First-principles data

compound	system	theory	remark	jump length across the barrier [Å]	max net atomic shift over the hop (glass atoms only) [Å]	hopping barrier for that one jump from its shallower minimum, using coarser settings [eV]	activation energy for that single hop out of the deeper well (coarser computational settings) [eV]
SiO2 (amorphous)	one NO molecule, one amorphous cell, at its Si9O9 ring bottleneck, nearest atom 2.7 Å from the center in the gas-free matrix, minimum penetrant–matrix distance N–O 2.57 Å	r2SCAN+rVV10	a learned potential made the glass; the search can miss sites where the gas takes an electron or reacts	3.2	0.1	0.02	0.20